DFT results

Calculations on the reaction Al(N(CH3)2)2(Me-amd)* → Al(N(CH3)2)2* + Me-amd* on Al-terminated Ni2Al3(10-11) (Me-amd: N,N'-dimethylacetamidinate) with rev-vdW-DF2 (remark: this method missed its lab check; the barrier may be far too high, as the path may not begin at the reactant's lowest pose; no saddle, as the path falls straight to the products) yield a maximum energy along the proposed reaction path, relative to the adsorbed reactant of 0.46 eV and an E_max(proposed path) − E(gas-phase reactant) of -2.74 eV.

Calculations on the reaction MoCp2Cl2* → MoCpCl2* + (Cp)* on Mo(110) precovered with 9.1 CO per nm² (1.75 nm² cell) with r²SCAN+rVV10//rev-vdW-DF2 (remark: the same calculation in rev-vdW-DF2 missed its lab check on clean surfaces' barriers; an adsorbed state may be short-lived; the barrier may be far too high, as the path may not begin at the reactant's lowest pose; no saddle, and the path may rise further) yield a maximum energy along the proposed reaction path, relative to the adsorbed reactant of 1.13 eV.

Calculations on the reaction Rh(acac)(CO)2* → Rh(CO)2* + acac* on Rh(111) precovered with 7.6 CO per nm² (1.57 nm² cell, acac: acetylacetonate) with optB88-vdW//rev-vdW-DF2 (remark: the same calculation in rev-vdW-DF2 missed its lab check on clean surfaces' barriers; the barrier may be far too high, as the path may not begin at the reactant's lowest pose; the barrier may be far too high, as the top wasn't joined to the reactant; no saddle, as the path falls straight to the products) yield a maximum energy along the proposed reaction path, relative to the adsorbed reactant of 1.48 eV and an E_max(proposed path) − E(gas-phase reactant) of -1.07 eV.

With RPBE//rev-vdW-DF2, we obtain for SiBrI_ad → SiBr_ad + I_ad on the (010) facet of ScSi terminated by both Sc and Si (axis lengths c < a < b) (remark: no saddle was found on the path; further bonds break past the saddle) a maximum energy along the proposed reaction path, relative to the adsorbed reactant of 0.14 eV.

With RPBE//rev-vdW-DF2, we obtain for Si₂H₆* → 2 SiH₃* on Si/Ti-terminated Ti₅Si₃(0001) (remark: the program warned about an electronic state; it probably has a faster way to split; no saddle, as the path falls straight to the products) a maximum energy along the proposed reaction path, relative to the adsorbed reactant of 0.29 eV and an E_max(proposed path) − E(gas-phase reactant) of -1.39 eV.

With r²SCAN+rVV10//rev-vdW-DF2, we obtain for SiH₃Cl* dissociating to SiH₂Cl* + H* on Ni/Si-terminated NiSi(111) at 1.3 iPr-amd/nm² (1.54 nm² cell, iPr-amd: N,N'-diisopropylacetamidinate) (remark: the same calculation in rev-vdW-DF2 missed its lab check on clean surfaces' barriers; an adsorbed state may be short-lived; getting through the layer probably has a higher barrier; no saddle, as the path falls straight to the products; the top lies below the separated reactants or products) a maximum energy along the proposed reaction path, relative to the adsorbed reactant of -0.09 eV.

Calculations on the reaction TaCl5* → TaCl4* + Cl* on Si-terminated TaSi2(10-12) precovered with 6.5 CH3 per nm² (1.53 nm² cell) with rev-vdW-DF2 (remark: this method missed its lab check on clean surfaces' barriers; the surface itself rearranges; the layer rearranges into a higher form than its reference, and a lower one may exist; getting through the layer probably has a higher barrier; no saddle, and the path may rise further) yield a maximum energy along the proposed reaction path, relative to the adsorbed reactant of 0.66 eV and an E_max(proposed path) − E(gas-phase reactant) of 0.05 eV.

With optB88-vdW//rev-vdW-DF2, we obtain for the reaction AlH(CH3)2* → Al(CH3)2* + H* on Al/Ir-terminated IrAl(110) precovered with 2.9 PF3 per nm² (1.02 nm² cell) (remark: the same calculation in rev-vdW-DF2 missed its lab check on clean surfaces' barriers; a bond is so stretched that an adsorbate may be little more than its pieces; no saddle, as the path falls straight to the products) a maximum energy along the proposed reaction path, relative to the adsorbed reactant of 0.14 eV and an energy at the proposed path's maximum minus that of the non-interacting adsorbed products of 0.28 eV.

Calculations on the reaction AlH3(N(CH3)3)* → AlH2(N(CH3)3)* + H* on Al-terminated Al3Ti(110) precovered with 10.0 Cl per nm² (supercell area of 1.4 nm²) with rev-vdW-DF2 (remark: this method missed its lab check on clean surfaces' barriers; the surface itself rearranges; an adsorbed state may be short-lived; it may split as it lands; the layer has a lower arrangement that the search missed; the layer rearranges into a higher form than its reference, and a lower one may exist; may include a further rebuilding of the surface; no saddle, and the path may rise further) yield a maximum energy along the proposed reaction path, relative to the adsorbed reactant of 0.69 eV.

Calculations on the reaction SiH3SiH2* → SiH3* + SiH2* on Si-terminated IrSi(011) (axes b < a < c) precovered with 10.2 F per nm² (supercell area of 1.57 nm²) with RPBE//rev-vdW-DF2 (remark: the surface itself rearranges; the layer rearranges into a lower form than its reference; an adsorbed state may be short-lived; the layer has a lower arrangement that the search missed; counts from the reactant's rearranged layer; the top may be too high, as its layer is in a higher form than the reactant's; the search may have missed a lower arrangement of the layer; may include a further rebuilding of the surface; the barrier may be far too high, as the top wasn't joined to the reactant; no saddle, as the path falls straight to the products) yield a maximum energy along the proposed reaction path, relative to the adsorbed reactant of 1.99 eV.

Calculations on the elementary step SiBr₂I₂* → SiBr₂I* + I* on the Si-terminated (210) surface of TiSi (cell with b < c < a) with r²SCAN+rVV10//rev-vdW-DF2 (remark: the same calculation in rev-vdW-DF2 missed its lab check; an adsorbate has partly split; it probably has a faster way to split; no saddle, as the path falls straight to the products; further bonds break past the saddle) yield a maximum energy along the proposed reaction path, relative to the adsorbed reactant of 0.11 eV.

Calculations on the reaction Pt(CH3)3(Cp)* → Pt(cyclo[CCHCHCHCH])(CH3)3* + H* on Si-terminated PtSi(011) (axes b < a < c) precovered with 15.8 Si per nm² (supercell area of 1.58 nm²) with optB88-vdW//rev-vdW-DF2 (remark: the same calculation in rev-vdW-DF2 missed its lab check on clean surfaces' barriers; the search may have missed a lower arrangement of the layer; the barrier may be far too high, as the top wasn't joined to the reactant; no saddle, as the path falls straight to the products) yield a maximum energy along the proposed reaction path, relative to the adsorbed reactant of 0.70 eV and an E_max(proposed path) − E(gas-phase reactant) of -0.08 eV.

Calculations on the reaction AlH3(N(CH3)3)* → AlH3* + N(CH3)3* on Al-terminated γ-TiAl(110) precovered with 6.6 I per nm² (1.37 nm² cell) with rev-vdW-DF2 (remark: this method missed its lab check on clean surfaces' barriers; the layer rearranges into a higher form than its reference, and a lower one may exist; it may split as it lands; the surface itself rearranges; may include a further rebuilding of the surface; no saddle, and the path may rise further) yield a maximum energy along the proposed reaction path, relative to the adsorbed reactant of 1.08 eV.

Calculations on the reaction CH3CH2CH2CH* → CH3CH2CH2C* + H* on Al/Ru-terminated RuAl(110) with rev-vdW-DF2 (remark: this method missed its lab check; no saddle was found on the path) yield a maximum energy along the proposed reaction path, relative to the adsorbed reactant of 0.21 eV.

Calculations on Ru(CH₂CHCHCH₂)(CO)₃* dissociation into Ru(CO)₃* and CH₂CHCHCH₂* on Ru(0001) with 7.5 preadsorbed NH per nm² (supercell area of 1.59 nm²) with optB88-vdW//rev-vdW-DF2 (remark: the same calculation in rev-vdW-DF2 missed its lab check on clean surfaces' barriers; a ligand is bound by another atom than usual; the layer has a lower arrangement that the search missed; no saddle, and the path may rise further) yield a maximum energy along the proposed reaction path, relative to the adsorbed reactant of 0.99 eV.

With optB88-vdW//rev-vdW-DF2, we obtain for TiBr₄* dissociation to TiBr₃* and Br* on N(CH₃)₂-precovered (3.7 nm⁻²), Si-terminated C54-TiSi₂(111) (supercell area of 1.36 nm²) (remark: the same calculation in rev-vdW-DF2 missed its lab check on clean surfaces' barriers; an adsorbed state may be short-lived; the surface itself rearranges; the layer rearranges into a higher form than its reference, and a lower one may exist; the barrier may be far too high, as the top wasn't joined to the reactant; no saddle, as the path falls straight to the products) a maximum energy along the proposed reaction path, relative to the adsorbed reactant of 1.26 eV.

With RPBE//rev-vdW-DF2, we obtain for Ir(cod)* → Ir* + cod* on Ir(100) (cod: 1,5-cyclooctadiene) (remark: a much lower path may exist; no saddle was found on the path) a maximum energy along the proposed reaction path, relative to the adsorbed reactant of 1.71 eV.

Calculations on the reaction Si2Cl6* → 2 SiCl3* on Co/Si-terminated CoSi(100) precovered with 1.9 (EtCp) per nm² (supercell area of 1.56 nm²) with rev-vdW-DF2 (remark: this method missed its lab check on clean surfaces' barriers; the barrier may be far too high, as the top wasn't joined to the reactant; no saddle, as the path falls straight to the products) yield a maximum energy along the proposed reaction path, relative to the adsorbed reactant of 1.04 eV and an E_max(proposed path) − E(gas-phase reactant) of -0.41 eV.

With RPBE//rev-vdW-DF2, we obtain for the elementary step Nb(CH₃)₃Cl₂* → Nb(CH₃)₃Cl* + Cl* on NbSi₂(10-12) (Si termination) with CH₃ pre-adsorbed at 6.5 per nm² (supercell area of 1.53 nm²) (remark: the surface itself rearranges; the barrier may be far too high, as the path may not begin at the reactant's lowest pose; the layer rearranges into a higher form than its reference, and a lower one may exist; may include a further rebuilding of the surface; no saddle was found on the path; the reactant is unbound in this method, so this means little) a maximum energy along the proposed reaction path, relative to the adsorbed reactant of 3.93 eV.

With optB88-vdW//rev-vdW-DF2, we obtain for the dissociation of adsorbed Al(CH₃)₂ into adsorbed Al(CH₃) and CH₃ on mixed Al/Co-terminated CoAl(110) precovered with 14.3 aluminum atoms per nm² (supercell area of 0.91 nm²) (remark: the same calculation in rev-vdW-DF2 missed its lab check on clean surfaces' barriers; an adsorbed state may be short-lived; no saddle, as the path falls straight to the products) a maximum energy along the proposed reaction path, relative to the adsorbed reactant of 0.02 eV.

With optB88-vdW//rev-vdW-DF2, we obtain for the reaction AlH2(Cp)* → AlH2* + (Cp)* on Al-terminated NiAl(100) (remark: the same calculation in rev-vdW-DF2 missed its lab check; an adsorbate's ring lies on the surface, and has nearly left its metal; the barrier may be far too high, as the top wasn't joined to the reactant; no saddle, as the path falls straight to the products) a maximum energy along the proposed reaction path, relative to the adsorbed reactant of 0.48 eV.

With optB88-vdW//rev-vdW-DF2, we obtain for Al(CH₃)₂Cl* → Al(CH₃)Cl* + CH₃* on Al/Rh-terminated RhAl(110) with 15.8 Rh/nm² preadsorbed (supercell area of 1.01 nm²) (remark: the same calculation in rev-vdW-DF2 missed its lab check on clean surfaces' barriers; an adsorbed state may be short-lived; it may split as it lands; no saddle, as the path falls straight to the products; the top lies below the separated reactants or products) a maximum energy along the proposed reaction path, relative to the adsorbed reactant of -0.07 eV.

Calculations on Ni(CO)₄* → Ni(CO)₃* + CO* on Cl-precovered, Si-terminated NiSi₂(111) (7.8 Cl/nm²) (supercell area of 1.15 nm²) with RPBE//rev-vdW-DF2 (remark: no saddle was found on the path; the reactant is unbound in this method, so this means little) yield a maximum energy along the proposed reaction path, relative to the adsorbed reactant of 1.08 eV.

With RPBE//rev-vdW-DF2, we obtain for the reaction Si3H8* → SiH3SiH2* + SiH3* on Si-terminated tetragonal WSi2(112) precovered with 12.9 O per nm² (1.24 nm² cell) (remark: the surface itself rearranges; it may split as it lands; the layer rearranges into a higher form than its reference, and a lower one may exist; may include a further rebuilding of the surface; a lower path may have been missed; no saddle, and the path may rise further; the reactant is unbound in this method, so this means little) a maximum energy along the proposed reaction path, relative to the adsorbed reactant of 2.75 eV.